Calculated properties

We ran HSE06+rVV10 on r²SCAN+rVV10 geometries on Ru adatom on free-standing 1H-WS2 monolayer with a W monovacancy (remark: not checked against measurements; a trap on the path costs more to leave; leaving the opening costs more) and found that its penetration barrier through the sheet from the landing site is 0.23 eV. When one Fe atom on a free-standing pristine ZrS2 monolayer with the octahedral 1T structure is calculated with RPBE on r²SCAN+rVV10 geometries (remark: not checked against measurements), the penetration barrier through the sheet from the landing site is 2.61 eV. When one S atom on free-standing monolayer h-BN with a single N vacancy (the relaxed defect's two sides differ, and one is called the upper) is calculated with HSE06-D3(BJ) on r²SCAN+rVV10 geometries (remark: r2SCAN+rVV10 missed the one such barrier measured; only between two bound sites, not for getting free; leaving the opening costs more; partly strain, at r2SCAN+rVV10's lattice constant), the barrier to pass through the sheet from where it lands (from above) is 1.83 eV and the barrier to pass through the sheet from where it lands (from below) is 1.83 eV. When single Ir atom on freestanding pristine monolayer InSe is calculated with r²SCAN+rVV10 (remark: not checked against measurements; a trap on the path costs more to leave), the penetration barrier through the sheet from the landing site is 0.73 eV.